[r²SCAN] Hf6CN2 (P-31m), dilute Cu dopant: enthalpy of dissolution per Cu atom at saturation = 2.30 eV, lattice volume change per dissolved copper atom = 8.6 Å^3, change in heat of solution ΔH_sol on going from the elemental reference to saturation = 0.54 eV